Calculated properties

[PBEsol on r²SCAN geometries] CdTe (cadmium(II) telluride) in F-43m, no. 216, 1/2[1-10](111) slip, in the shuffle set (remark: not checked against measurements): unstable stacking-fault energy, also relaxed sideways = 388 mJ/m²
[r2SCAN] Ti (titanium) in P63/mmc, no. 194, 1/3[1-100](0001) slip, under 3% compressive strain along the plane's normal, counting the work against that constant stress (remark: not checked against measurements; this method probably overstates the magnetism): unstable stacking-fault energy, relaxed only along the normal = 516 mJ/m², fractional slip displacement at the energy maximum, relaxed only along the plane normal = 0.7, maximum restoring stress, relaxation along the plane normal only = 7.38 GPa, generalised stacking fault energy at complete slip, with relaxation restricted to the normal direction = 395 mJ/m²
[PBEsol on r²SCAN geometries] Al3Sc in Pm-3m, slip by 1/6[11-2] on (111), between atomic planes 2.38 Å apart, under 2% compressive biaxial strain in the plane (remark: not checked against measurements): unstable stacking-fault energy, relaxed only along the normal = 574 mJ/m², generalised stacking fault energy at complete slip, with relaxation restricted to the normal direction = 524 mJ/m²
[LDA on r²SCAN geometries] Os (osmium) in P63/mmc, no. 194, 1/3[-12-10](10-10) slip, under 2% compressive biaxial strain in the plane (remark: not checked against measurements): unstable stacking-fault energy, also relaxed sideways = 1392 mJ/m²
[PBEsol on r²SCAN geometries] TiO2 (titanium(IV) oxide) in P42/mnm, no. 136, slip on (110) with slip vector [001], between atomic planes 0.71 Å apart (remark: not checked against measurements): unstable stacking-fault energy, also relaxed sideways = 1135 mJ/m²
[LDA on r²SCAN geometries] AlN (aluminium nitride) in P63mc, no. 186, 1/3[-12-10](10-10) slip, between atomic planes 1.78 Å apart, under 2% tensile biaxial strain in the plane (remark: not checked against measurements): unstable stacking-fault energy, relaxed only along the normal = 2815 mJ/m²
[PBEsol on r²SCAN geometries] TiSi2 in Cmcm, slip by [10-1] on (010), between atomic planes 1.58 Å apart, axes a < c < b (remark: not checked against measurements): unstable stacking-fault energy, also relaxed sideways = 1746 mJ/m²
[r2SCAN] InSb in F-43m, slip by 1/6[11-2] on (111), in the glide set, under 3% tensile strain along the plane's normal, counting the work against that constant stress (remark: not checked against measurements): unstable stacking-fault energy, relaxed only along the normal = 819 mJ/m², fractional slip displacement at the energy maximum, relaxed only along the plane normal = 0.5, maximum restoring stress, relaxation along the plane normal only = 10.25 GPa, generalised stacking fault energy at complete slip, with relaxation restricted to the normal direction = 31.1 mJ/m²
[RPBE on r²SCAN geometries] Ir3Ta in Pm-3m, slip by 1/6[11-2] on (111), between atomic planes 2.25 Å apart (remark: not checked against measurements): unstable stacking-fault energy, relaxed only along the normal = 889 mJ/m², generalised stacking fault energy at complete slip, with relaxation restricted to the normal direction = 847 mJ/m²
[r2SCAN] AlSb (aluminium antimonide) in F-43m, no. 216, 1/2[1-10](111) slip, in the shuffle set, with 10×10²⁰ free electrons per cm³ (remark: not checked against measurements): unstable stacking-fault energy, relaxed only along the normal = 715 mJ/m², fractional slip displacement at the energy maximum, relaxed only along the plane normal = 0.5, maximum restoring stress, relaxation along the plane normal only = 5.34 GPa
[r2SCAN] SiC in P63mc, slip by 1/3[1-100] on (0001), 6H polytype, in the glide set, under 3% compressive strain along the plane's normal, counting the work against that constant stress (remark: not checked against measurements): unstable stacking-fault energy, relaxed only along the normal = 3322 mJ/m², fractional slip displacement at the energy maximum, relaxed only along the plane normal = 0.5, maximum restoring stress, relaxation along the plane normal only = 59.47 GPa, generalised stacking fault energy at complete slip, with relaxation restricted to the normal direction = 2.6 mJ/m²
[LDA on r²SCAN geometries] BeTe in F-43m, slip by 1/2[1-10] on (111), in the glide set (remark: not checked against measurements): unstable stacking-fault energy, relaxed only along the normal = 2886 mJ/m²